{"formula": "Mo2Co3Pt4", "sg": "C2/m", "xc": "PBEsol", "density of states within about 0.4 eV of the Fermi level [states/eV per atom]": 0.923, "spin polarisation near the Fermi level [%]": -36.40, "shear modulus (Hill average) [GPa]": 132.8, "Young's modulus (Hill average) [GPa]": 343.5, "highest zone-centre vibration of the computed cell [cm⁻¹]": 244.3, "largest spin moment on one atom [μB]": 1.293}
{"formula": "AuNbS₃", "sg": "#11", "case": "point defect Sn_Nb, 1 in 6", "xc": "rVV10", "density of states within about 0.4 eV of the Fermi level [states/eV per atom]": 0.323}
{"formula": "W3GeSi5", "sg": "Fmm2", "case": "As substituting for Si (next to 1 Ge, 4 Si and 5 W), 1 in 15", "xc": "r2SCAN+D3(BJ)", "density of states within about 0.4 eV of the Fermi level [states/eV per atom]": 0.151}
{"formula": "Ca₅Zn₂Al", "sg": "#69", "case": "neutral point defect V_Al, 32-atom cell", "xc": "vdW-DF3-opt2", "density of states within about 0.4 eV of the Fermi level [states/eV per atom]": 0.937}
{"formula": "HfNbSeTe₃", "sg": "#6", "xc": "TASK", "density of states within about 0.4 eV of the Fermi level [states/eV per atom]": 0.441}
{"formula": "TaNb3Pt8", "sg": "Immm", "xc": "HSE06", "density of states within about 0.4 eV of the Fermi level [states/eV per atom]": 0.324}
{"formula": "Fe6GaGe", "sg": "Amm2", "xc": "PBEsol", "density of states within about 0.4 eV of the Fermi level [states/eV per atom]": 0.793, "spin polarisation near the Fermi level [%]": -13.32, "largest spin moment on one atom [μB]": 2.129, "energy of mixing from Fe3Ge and Fe3Ga in the P63/mmc structure [meV/atom]": -5.561}
{"formula": "La₂ScZn₃Ga₄", "sg": "#21", "case": "point defect Au_Zn (4-fold site), 1 in 9", "xc": "HSE06", "density of states within about 0.4 eV of the Fermi level [states/eV per atom]": 0.318}